1. monoclinic HgSbI (space group C2/m, no. 12): r2SCAN+rVV10 mean Bader charge on mercury atoms 0.15 e, mean Bader charge on antimony atoms 0.20 e, mean Bader charge on iodine atoms -0.35 e
2. monoclinic Rb<sub>2</sub>Sb<sub>4</sub>O<sub>11</sub> (space group C2/m, no. 12): r2SCAN mean Bader charge on rubidium atoms 0.90 e, mean Bader charge on antimony atoms 3.08 e, mean Bader charge on oxygen atoms -1.28 e
3. Hf2NbPd (space group P4/mmm): r2SCAN mean Bader charge on hafnium atoms 1.01 e, mean Bader charge on niobium atoms -0.54 e, mean Bader charge on palladium atoms -1.48 e
4. tetragonal NiCu<sub>2</sub>Zn (space group P4/mmm, no. 123): r2SCAN mean Bader charge on nickel atoms -0.15 e, mean Bader charge on copper atoms -0.06 e, mean Bader charge on zinc atoms 0.27 e